Computed values

SrAlInSnO6 (space group R3), +2% biaxial strain in the (11-20) plane, other dimensions held by r2SCAN → mean distance to the closest neighbouring atom 2.049 Å, shortest In nearest-neighbour distance 2.111 Å, distance from indium to the furthest atom in its first coordination sphere 2.282 Å
Ag1 I4 Rb2 Tl1 (space group P2/m, #10), keeping the Rb2KTlI4 lattice by HSE06 → mean distance to the closest neighbouring atom 3.315 Å, average Ag-site bond length (6 nearest neighbors) 3.388 Å
YCuMnGe2 (space group I-4m2), +1.5% uniaxial strain along [110], other dimensions held by r2SCAN → mean distance to the closest neighbouring atom 2.609 Å, shortest Y nearest-neighbour distance 3.126 Å, distance from yttrium to the furthest atom in its first coordination sphere 3.349 Å
C1 Nb1 (space group Cmcm, #63), keeping the NbB lattice by r2SCAN → mean distance to the closest neighbouring atom 2.076 Å, average C-site bond length (2 nearest neighbors) 2.182 Å
Cl6 Na1 Rb1 Te1 (space group P312, #149), uniaxial strain ∥ [1-100]: -3.6%, transverse dimensions constant by r2SCAN → mean distance to the closest neighbouring atom 2.652 Å, shortest Na nearest-neighbour distance 2.748 Å, distance from sodium to the furthest atom in its first coordination sphere 2.750 Å
C4 Hf1 Nb1 V2 (space group Pmm2, #25), keeping the HfNbTi2C4 lattice by r2SCAN → mean distance to the closest neighbouring atom 2.170 Å, average V-site bond length (6 nearest neighbors) 2.193 Å
RbBrF2 (space group R-3m), on the lattice of KBrF2 by HSE06 → mean distance to the closest neighbouring atom 2.142 Å, average Rb-site bond length (6 nearest neighbors) 2.724 Å
Ag1 La1 O3 (space group R-3c, #167), keeping the LaCuO3 lattice by r2SCAN → mean distance to the closest neighbouring atom 2.042 Å, average Ag-site bond length (6 nearest neighbors) 1.980 Å
stannite Ag2CoSnS4, (100) biaxial strain, ε_∥ = +1.6%, ε_⊥ = 0 by HSE06 → mean distance to the closest neighbouring atom 2.436 Å, shortest S nearest-neighbour distance 2.372 Å, distance from sulfur to the furthest atom in its first coordination sphere 2.598 Å
Cd3 Hg1 Se6 Zn2 (space group P3m1, #156), keeping the Cd3HgZn2S6 lattice by r2SCAN → mean distance to the closest neighbouring atom 2.446 Å, average Se-site bond length (4 nearest neighbors) 2.484 Å
Al1 Ru1 Ta2 (space group Immm, #71), keeping the Mo2RuAl lattice by r2SCAN → mean distance to the closest neighbouring atom 2.615 Å, average Ta-site bond length (14 nearest neighbors) 2.843 Å
Ga2S2Te (space group Cc), -1.5% uniaxial strain along [100] by HSE06 (remark: doubtful: two programs disagree under PBEsol) → mean distance to the closest neighbouring atom 2.318 Å, shortest S nearest-neighbour distance 2.214 Å